Computed values

Calculations on a neutral aluminum vacancy (site 1 of 4) in monoclinic InGa₃Al₄N₈ (No. 6) (cell size N_atoms = 32) with PBEsol (remark: doubtful: the moment doesn't fit the electron count, so bands are partly filled on this k-mesh) yield a total spin moment per cell of 1.701 μ_B and a maximum local spin moment of 0.434 μ_B.

Calculations on aluminum on the zinc site in LiNbO3-type ZnTiO₃ (No. 161) (on 1 of 8 sublattice sites) with PBEsol yield a total spin moment per cell of 1 μ_B and a maximum local spin moment of 0.206 μ_B.

Calculations on a neutral N vacancy (next to 3 Ge) in Sn3Ge3N8 (R3) (28-atom cell) with PBE (remark: doubtful) yield a total spin moment per cell of 0.097 μ_B and a maximum local spin moment of 0.010 μ_B.

Calculations on a neutral hafnium vacancy in anatase HfO₂ (cell size N_atoms = 30) with WC yield a total spin moment per cell of 4 μ_B and a maximum local spin moment of 0.398 μ_B.